First-principles data

According to rev-vdW-DF2, an ordered monolayer of the thiol C11H25NS (R-SH → RS* + H*, R = 11-aminoundecyl, H* on a surface anion) on adsorbate-free rutile-type TiO2(110) (remark: not checked against measurements; sensitive to the slab's thickness; a small difference, which magnifies errors; at one density or more, not every molecule is bonded to the surface; at one density or more, protons moved, so the layer isn't quite the equation's product) has a differential reaction energy per molecule from 3.49 to 5.23 molecules/nm² (negative = favorable) of -1.3 eV.

At the optB88-vdW on rev-vdW-DF2 geometries level, an ordered monolayer of the aminosilane C8H21NSi (O-H* + R-SiMe2(NMe2) → O-SiMe2R* + HNMe2, R = butyl) on hydroxylated rutile SnO2(110), with 4.7 terminal OH and 4.7 bridging OH per nm² (remark: not checked against measurements; sensitive to the slab's thickness; a small difference, which magnifies errors) shows a differential reaction energy per molecule from 2.33 to 3.11 molecules/nm² (negative = favorable) of 0.3 eV.

According to BEEF-vdW on rev-vdW-DF2 geometries, an ordered monolayer of the alcohol C10H5F17O (R-OH → RO* + ½ H2, R = 1H,1H,2H,2H-perfluorodecyl) on clean W(110) (remark: not checked against measurements; a small difference, which magnifies errors) has a differential reaction energy per molecule from 2.36 to 2.83 molecules/nm² (negative = favorable) of -2.4 eV and a differential reaction energy per molecule from 2.83 to 3.54 molecules/nm² (negative = favorable) of -1.7 eV.

According to rev-vdW-DF2, an ordered monolayer of the thiol C12H23F3S (R-SH → RS* + H*, R = 12,12,12-trifluorododecyl, H* on a surface anion) on bare AlN(10-10) (remark: not checked against measurements; a small difference, which magnifies errors) has a differential reaction energy per molecule from 2.59 to 3.24 molecules/nm² (negative = favorable) of -4.2 eV and a differential reaction energy per molecule from 3.24 to 4.32 molecules/nm² (negative = favorable) of -3.7 eV.

At the r2SCAN+rVV10 on rev-vdW-DF2 geometries level, an ordered monolayer of the carboxylic acid C11H5F17O2 (R-COOH → RCOO* + H*, R = 1H,1H,2H,2H-perfluorodecyl, H* on a surface anion) on pristine (0001) surface of hexagonal La2O3 (remark: not checked against measurements; a small difference, which magnifies errors; at one density or more, includes a rearrangement of the surface) shows a differential reaction energy per molecule from 2.49 to 2.99 molecules/nm² (negative = favorable) of -2.6 eV and a differential reaction energy per molecule from 2.99 to 3.74 molecules/nm² (negative = favorable) of -3.5 eV.

At the optB88-vdW on rev-vdW-DF2 geometries level, an ordered monolayer of the phosphonic acid C11H23O3P (R-PO(OH)2 → RPO3H* + ½ H2, R = undec-10-enyl) on clean Au(111) (remark: not checked against measurements; without the herringbone reconstruction; a small difference, which magnifies errors) shows a differential reaction energy per molecule from 3.43 to 3.92 molecules/nm² (negative = favorable) of -1.4 eV and a differential reaction energy per molecule from 3.92 to 4.58 molecules/nm² (negative = favorable) of -2.3 eV.

At the BEEF-vdW on rev-vdW-DF2 geometries level, an ordered monolayer of the thiol C4H10S (R-SH → RS* + ½ H2, R = butyl) on clean Cu(110) (remark: not checked against measurements; without the metal adatoms that real thiolates bind; a thicker slab binds a little more weakly; a small difference, which magnifies errors) shows a differential reaction energy per molecule from 3.72 to 4.46 molecules/nm² (negative = favorable) of -2.2 eV and a differential reaction energy per molecule from 4.46 to 5.58 molecules/nm² (negative = favorable) of -1.1 eV.

At the rev-vdW-DF2 level, an ordered monolayer of the phosphonic acid C7H9O3P (R-PO(OH)2 → RPO3H* + ½ H2, R = benzyl) on clean Mo(110) (remark: not checked against measurements; a small difference, which magnifies errors) shows a differential reaction energy per molecule from 3.58 to 4.09 molecules/nm² (negative = favorable) of -3.9 eV and a differential reaction energy per molecule from 4.09 to 4.77 molecules/nm² (negative = favorable) of -1.8 eV.

According to optB88-vdW on rev-vdW-DF2 geometries, an ordered monolayer of the carboxylic acid C9H18O2 (R-COOH → RCOO* + H*, R = octyl, H* on a surface anion) on adsorbate-free wurtzite-structure ZnO(10-10) (remark: not checked against measurements; a small difference, which magnifies errors) has a differential reaction energy per molecule from 2.98 to 3.98 molecules/nm² (negative = favorable) of -2.2 eV and a differential reaction energy per molecule from 3.98 to 4.47 molecules/nm² (negative = favorable) of -2.2 eV.

At the BEEF-vdW on rev-vdW-DF2 geometries level, an ordered monolayer of the thiol C11H25NS (R-SH → RS* + H*, R = 11-aminoundecyl, H* on a surface anion) on bare m-ZrO2(-111) surface (remark: not checked against measurements; a small difference, which magnifies errors; at one density or more, protons moved, so the layer isn't quite the equation's product) shows a differential reaction energy per molecule from 2.25 to 4.51 molecules/nm² (negative = favorable) of -0.8 eV.

At the optB88-vdW on rev-vdW-DF2 geometries level, an ordered monolayer of the thiol C11H25NS (R-SH → RS* + ½ H2, R = 11-aminoundecyl) on bare Ni(111) (remark: not checked against measurements; a small difference, which magnifies errors) shows a differential reaction energy per molecule from 3.85 to 4.81 molecules/nm² (negative = favorable) of -3.0 eV and a differential reaction energy per molecule from 4.81 to 5.50 molecules/nm² (negative = favorable) of -3.6 eV.

According to optB88-vdW on rev-vdW-DF2 geometries, an ordered monolayer of the sulfonic acid C18H38O3S (R-SO3H → RSO3* + H*, R = octadecyl, H* on a surface anion) on bare tetragonal SrTiO3(001), SrO-ended (remark: not checked against measurements; a small difference, which magnifies errors) has a differential reaction energy per molecule from 2.20 to 3.30 molecules/nm² (negative = favorable) of -5.0 eV and a differential reaction energy per molecule from 3.30 to 4.95 molecules/nm² (negative = favorable) of -4.2 eV.

At the r2SCAN+rVV10 on rev-vdW-DF2 geometries level, an ordered monolayer of the phosphonic acid C2H7O3P (R-PO(OH)2 → RPO3H* + ½ H2, R = ethyl) on bare NiAl(110) (remark: not checked against measurements; a small difference, which magnifies errors) shows a differential reaction energy per molecule from 3.46 to 4.33 molecules/nm² (negative = favorable) of -2.5 eV.

According to rev-vdW-DF2, an ordered monolayer of the phosphonic acid C6H6F9O3P (R-PO(OH)2 → RPO3H* + ½ H2, R = 1H,1H,2H,2H-perfluorohexyl) on clean Rh(111) (remark: not checked against measurements; a small difference, which magnifies errors) has a differential reaction energy per molecule from 2.30 to 2.68 molecules/nm² (negative = favorable) of -2.8 eV and a differential reaction energy per molecule from 2.68 to 3.22 molecules/nm² (negative = favorable) of -2.3 eV.

At the optB88-vdW on rev-vdW-DF2 geometries level, an ordered monolayer of the phosphonic acid C6H7O3P (R-PO(OH)2 → RPO3H* + ½ H2, R = phenyl) on bare Al(111) (remark: not checked against measurements; a thicker slab binds a little more weakly; a small difference, which magnifies errors) shows a differential reaction energy per molecule from 3.63 to 4.15 molecules/nm² (negative = favorable) of -2.9 eV and a differential reaction energy per molecule from 4.15 to 4.84 molecules/nm² (negative = favorable) of -3.0 eV.

According to r2SCAN+rVV10 on rev-vdW-DF2 geometries, an ordered monolayer of the aminosilane C15H35NOSi (O-H* + R-SiMe2(NMe2) → O-SiMe2R* + HNMe2, R = 11-hydroxyundecyl) on hydroxylated α-Al2O3(0001) (15.3 bridging OH/nm²) (remark: not checked against measurements; a small difference, which magnifies errors) has a differential reaction energy per molecule from 2.04 to 2.56 molecules/nm² (negative = favorable) of -1.1 eV and a differential reaction energy per molecule from 2.56 to 3.41 molecules/nm² (negative = favorable) of 2.1 eV.

At the optB88-vdW on rev-vdW-DF2 geometries level, an ordered monolayer of the carboxylic acid C12H25NO2 (R-COOH → RCOO* + H*, R = 11-aminoundecyl, H* on a surface anion) on adsorbate-free GaN(10-10) (remark: not checked against measurements; a small difference, which magnifies errors) shows a differential reaction energy per molecule from 2.43 to 3.04 molecules/nm² (negative = favorable) of -5.1 eV and a differential reaction energy per molecule from 3.04 to 4.06 molecules/nm² (negative = favorable) of -3.6 eV.

At the rev-vdW-DF2 level, an ordered monolayer of the carboxylic acid C8H8O2 (R-COOH → RCOO* + H*, R = benzyl, H* on a surface anion) on adsorbate-free Cu2O(111) (remark: not checked against measurements; a non-stoichiometric surface may be more stable; a small difference, which magnifies errors; at one density or more, not every molecule is bonded to the surface; at one density or more, protons moved, so the layer isn't quite the equation's product; at one density or more, includes a rearrangement of the surface) shows a differential reaction energy per molecule from 3.23 to 4.84 molecules/nm² (negative = favorable) of -1.2 eV.

At the rev-vdW-DF2 level, an ordered monolayer of the alkene C8H8 (Si-H* + R-CH=CH2 → Si-CH2CH2R*, R = phenyl) on (110) face of Si with one Si–H bond per top-layer atom (remark: not checked against measurements; a small difference, which magnifies errors) shows a differential reaction energy per molecule from 3.19 to 4.79 molecules/nm² (negative = favorable) of -1.6 eV.

According to rev-vdW-DF2, an ordered monolayer of the silanetriol C11H26O3Si (O-H* + R-Si(OH)3 → O-Si(OH)2R* + H2O, R = undecyl) on 4H-SiC (0001) bearing a single OH on each uppermost Si atom (remark: not checked against measurements; on the hexagonally stacked one of this polytype's two terraces; the silanes aren't cross-linked; a small difference, which magnifies errors) has a differential reaction energy per molecule from 3.49 to 4.07 molecules/nm² (negative = favorable) of -1.1 eV and a differential reaction energy per molecule from 4.07 to 4.88 molecules/nm² (negative = favorable) of 2.2 eV.

According to rev-vdW-DF2, an ordered monolayer of the sulfonic acid C4H10O3S (R-SO3H → RSO3* + ½ H2, R = butyl) on bare Ir(111) (remark: not checked against measurements; a thicker slab probably binds a little more strongly; a small difference, which magnifies errors) has a differential reaction energy per molecule from 3.93 to 4.49 molecules/nm² (negative = favorable) of -1.1 eV and a differential reaction energy per molecule from 4.49 to 5.24 molecules/nm² (negative = favorable) of -0.4 eV.

At the BEEF-vdW on rev-vdW-DF2 geometries level, an ordered monolayer of the phosphonic acid C18H39O3P (R-PO(OH)2 → RPO3H* + ½ H2, R = octadecyl) on clean Pd(111) (remark: not checked against measurements; r2SCAN+rVV10's magnetism here may be an artefact; a small difference, which magnifies errors; at one density or more, without spin, though the layer may be magnetic) shows a differential reaction energy per molecule from 3.81 to 4.36 molecules/nm² (negative = favorable) of -0.5 eV and a differential reaction energy per molecule from 4.36 to 5.09 molecules/nm² (negative = favorable) of 1.3 eV.

According to BEEF-vdW on rev-vdW-DF2 geometries, an ordered monolayer of the thiol C6HF5S (R-SH → RS* + ½ H2, R = pentafluorophenyl) on clean Ru(0001) (remark: not checked against measurements; a small difference, which magnifies errors; at one density or more, a ring has leant over, and binds through its carbons) has a differential reaction energy per molecule from 2.65 to 3.17 molecules/nm² (negative = favorable) of -2.8 eV and a differential reaction energy per molecule from 3.17 to 3.97 molecules/nm² (negative = favorable) of -2.7 eV.

According to r2SCAN+rVV10 on rev-vdW-DF2 geometries, an ordered monolayer of the thiol C10H5F17S (R-SH → RS* + ½ H2, R = 1H,1H,2H,2H-perfluorodecyl) on clean Pt(111) (remark: not checked against measurements; a small difference, which magnifies errors) has a differential reaction energy per molecule from 2.50 to 3.00 molecules/nm² (negative = favorable) of -2.0 eV and a differential reaction energy per molecule from 3.00 to 3.75 molecules/nm² (negative = favorable) of -1.9 eV.